Computed values

crystal & space group & theory & result \\
\hline
Na2CN2 & C2/m & r2SCAN & ρ_calc 2.19 g/cm³; energy relative to the most stable decomposition products -158 meV atom⁻¹ \\
PdSnTe & Pca2_1, #29 & r2SCAN+rVV10 & ρ_calc 8.39 g/cm³; energy relative to the most stable decomposition products 16 meV atom⁻¹; atomization energy per atom 3.92 eV per atom; density of states at the Fermi level 0.17 per eV per atom \\
BaHgPb & P6_3/mmc, #194 & r2SCAN+rVV10 & ρ_calc 8.76 g/cm³; energy relative to the most stable decomposition products 19 meV atom⁻¹; atomization energy per atom 2.66 eV per atom; density of states at the Fermi level 0.09 per eV per atom \\
NO2Br & Pmmn & r2SCAN+D4 & ρ_calc 2.60 g/cm³; energy relative to the most stable decomposition products 79 meV atom⁻¹ \\
Na2PtH6 & Fm-3m, #225 & r2SCAN+rVV10 & ρ_calc 4.38 g/cm³; atomization energy per atom 2.92 eV per atom \\
Cs2SrP6 & P6/m, #175 & r2SCAN+rVV10 & ρ_calc 3.30 g/cm³; energy relative to the most stable decomposition products 6 meV atom⁻¹; atomization energy per atom 3.46 eV per atom \\
Na3Cu4S4 & C2/m, #12 & r2SCAN+rVV10 & ρ_calc 3.96 g/cm³; energy relative to the most stable decomposition products -28 meV atom⁻¹; atomization energy per atom 3.68 eV per atom; density of states at the Fermi level 0.35 per eV per atom \\
CsBi3S5 & Pnma & r2SCAN+rVV10 & ρ_calc 5.86 g/cm³; energy relative to the most stable decomposition products 24 meV atom⁻¹; atomization energy per atom 3.31 eV per atom \\
In6MoO12 & R-3, #148 & r2SCAN & ρ_calc 6.94 g/cm³; energy relative to the most stable decomposition products 32 meV atom⁻¹; atomization energy per atom 4.72 eV per atom \\
LuPt2Si & Pnma & r2SCAN & ρ_calc 14.63 g/cm³; energy relative to the most stable decomposition products -13 meV atom⁻¹; atomization energy per atom 6.33 eV per atom; density of states at the Fermi level 0.34 per eV per atom \\
TlVO2F2 & Amm2, #38 & r2SCAN & ρ_calc 6.02 g/cm³; energy relative to the most stable decomposition products 22 meV atom⁻¹; atomization energy per atom 4.81 eV per atom \\
Ba3WO3N2 & I4cm, #108 & r2SCAN+rVV10 & ρ_calc 6.79 g/cm³; energy relative to the most stable decomposition products -25 meV atom⁻¹; atomization energy per atom 5.91 eV per atom \\